DFT-PBE gives TiGeSi (001) (space group C2/c) (thickness t = 4.3 Å) an average nearest-neighbor distance of 2.528 angstrom, a slab thickness between the outermost nuclei of 2.448 angstrom and a min. internuclear distance of 2.412 angstrom.

DFT-PBE predicts that Ta2NbN3 (10-10) (space group P-62c) (thickness t = 9.1 Å) has an average nearest-neighbor distance of 2.034 angstrom, a slab thickness between the outermost nuclei of 8.119 angstrom and a min. internuclear distance of 1.956 angstrom.

DFT-PBEsol predicts that MgZnSe2 (10-10) (space group P6_3mc) (thickness t = 10.6 Å) has an average nearest-neighbor distance of 2.429 angstrom, a slab thickness between the outermost nuclei of 10.03 angstrom and a min. internuclear distance of 2.357 angstrom.

DFT-PBE gives the (100) surface of W2CoPtP2 (space group Pmn21) (4.0 Å film) an average nearest-neighbor distance of 2.360 angstrom, a slab thickness between the outermost nuclei of 2.735 angstrom and a min. internuclear distance of 2.228 angstrom.

DFT-PBE gives the (001) surface of Fe2Ni3 (space group Immm) (6.3 Å film) an average nearest-neighbor distance of 2.443 angstrom, a slab thickness between the outermost nuclei of 4.891 angstrom and a min. internuclear distance of 2.443 angstrom.

DFT-PBE predicts that YIrC2 (010) (space group Amm2) (thickness t = 11.6 Å) has an average nearest-neighbor distance of 1.850 angstrom, a slab thickness between the outermost nuclei of 10.51 angstrom and a min. internuclear distance of 1.307 angstrom.

r2SCAN+D3(BJ) predicts that a two-dimensional crystal of Sn3GeSe8 (space group P2/m) (2 layers thick) has an average nearest-neighbor distance of 2.647 angstrom, a thickness excluding van der Waals radii of 9.476 angstrom and a mean interlayer spacing ⟨d⟩ of 6.221 angstrom.

DFT-PBEsol gives ZrNiSn half-Heusler (110) (thickness t = 4.3 Å) an average nearest-neighbor distance of 2.462 angstrom, a slab thickness between the outermost nuclei of 2.471 angstrom and a min. internuclear distance of 2.364 angstrom.

PBE+D3(BJ) gives a sheet of BiTeCl (space group P63mc) (4 layers) an average nearest-neighbor distance of 2.973 angstrom, a thickness excluding van der Waals radii of 22.17 angstrom and a mean interlayer spacing ⟨d⟩ of 6.259 angstrom.

DFT-r2SCAN predicts that Al4GeO8 (001) (space group C2/m) (thickness t = 15.2 Å) has an average nearest-neighbor distance of 1.783 angstrom, a slab thickness between the outermost nuclei of 14.28 angstrom and a min. internuclear distance of 1.710 angstrom.

PBE+D3(BJ) gives a sheet of ZrSeTe (space group P3m1) (2 layers) an average nearest-neighbor distance of 2.753 angstrom, a thickness excluding van der Waals radii of 9.786 angstrom and a mean interlayer spacing ⟨d⟩ of 6.364 angstrom.

DFT-r2SCAN gives SrCu2Sb2 (100) (space group P4/nmm) (thickness t = 4.5 Å) an average nearest-neighbor distance of 2.670 angstrom, a slab thickness between the outermost nuclei of 2.958 angstrom and a min. internuclear distance of 2.548 angstrom.

DFT-PBEsol predicts that BaLu2Zr (11-20) (space group P-6m2) (thickness t = 6.9 Å) has an average nearest-neighbor distance of 3.199 angstrom, a slab thickness between the outermost nuclei of 7.274 angstrom and a min. internuclear distance of 2.868 angstrom.

DFT-PBEsol predicts that SrNi2As2 (101) (space group I4/mmm) (thickness t = 11.4 Å) has an average nearest-neighbor distance of 2.452 angstrom, a slab thickness between the outermost nuclei of 10.64 angstrom and a min. internuclear distance of 2.273 angstrom.

DFT-PBE gives a (001) film of TiC (about 9 Å thick, with Zr for the outermost Ti) an average nearest-neighbor distance of 2.153 angstrom, a thickness excluding van der Waals radii of 6.813 angstrom and a substituent–host nearest-neighbor distance in the film of 2.167 angstrom.

DFT-PBE predicts that Ir2GeSi (100) (space group P2_1) (thickness t = 14.5 Å) has an average nearest-neighbor distance of 2.493 angstrom, a slab thickness between the outermost nuclei of 13.04 angstrom and a min. internuclear distance of 2.384 angstrom.

DFT-PBE gives CoPt2Ni (110) (space group Pmmm) (thickness t = 8.7 Å) an average nearest-neighbor distance of 2.591 angstrom, a slab thickness between the outermost nuclei of 6.538 angstrom and a min. internuclear distance of 2.536 angstrom.

DFT-PBE gives Sn (100) (space group Imma) (thickness t = 5.8 Å) an average nearest-neighbor distance of 3.026 angstrom, a slab thickness between the outermost nuclei of 2.691 angstrom and a min. internuclear distance of 3.026 angstrom.

DFT-PBEsol predicts that a (100)-cut slab of MgSiO3 (thickness t ≈ 12 Å (ordered-cell indices), Se substitution at the outermost O sites) has an average nearest-neighbor distance of 1.764 angstrom, a thickness excluding van der Waals radii of 13.54 angstrom and a substituent–host nearest-neighbor distance in the film of 2.195 angstrom.

DFT-PBEsol predicts that PtPd3Ni2Si3 (010) (space group Amm2) (thickness t = 5.3 Å) has an average nearest-neighbor distance of 2.310 angstrom, a slab thickness between the outermost nuclei of 4.121 angstrom and a min. internuclear distance of 2.244 angstrom.

DFT-PBEsol gives the (100) surface of FeAs2 (space group Pnnm) (10.5 Å film) (remark: doubtful) an average nearest-neighbor distance of 2.291 angstrom, a slab thickness between the outermost nuclei of 9.811 angstrom and a min. internuclear distance of 2.246 angstrom.

DFT-PBE gives Ir2P (111) (space group Fm-3m) (thickness t = 6.5 Å) an average nearest-neighbor distance of 2.379 angstrom, a slab thickness between the outermost nuclei of 4.584 angstrom and a min. internuclear distance of 2.377 angstrom.

PBE+D3(BJ) gives a two-dimensional crystal of In2SeS (space group P3m1) (1-layer) an average nearest-neighbor distance of 2.594 angstrom, a thickness excluding van der Waals radii of 5.284 angstrom and a lattice constant a of 3.936 angstrom.

DFT-PBEsol predicts that the (100) surface of CoNiGeSi (space group P21) (13.5 Å film) has an average nearest-neighbor distance of 2.316 angstrom, a slab thickness between the outermost nuclei of 12.32 angstrom and a min. internuclear distance of 2.261 angstrom.